DFT results

PBE0 gives Sr24Ca7PdO32 in R3m a formation enthalpy of -2.72 eV/atom. r2SCAN+U gives LiNiNbO4 in P4_122 a formation enthalpy of -2.37 eV/atom. r2SCAN gives BiInO4 in P2/c a formation enthalpy of -1.30 eV/atom. r2SCAN predicts that Ta6NbW3 in P4/mmm has a formation enthalpy of -0.06 eV/atom.